DFT results

Within HSE06 on r2SCAN geometries, an O vacancy (charge +1; the missing O was bonded to 3 In and 1 Ga; nearest metals In at 2.0 Å, In at 2.3 Å, In at 2.5 Å, Ga at 2.7 Å and Zn at 3.5 Å) in a-InGaZnO<sub>4</sub> (low density, 4.75 g/cc) (remark: not checked against measurements; a learned potential made the glass; this form is never the stable one in HSE06) is found to have a standard deviation of the whole ESR pattern from In, Ga and H hyperfine splittings of 407.8 mT, a standard deviation of the whole ESR pattern from In, Ga and H hyperfine splittings (without the nucleus that adds most) of 56.6 mT and a participation ratio of the spin (as a share of a cell of about 170 atoms) of 0.038.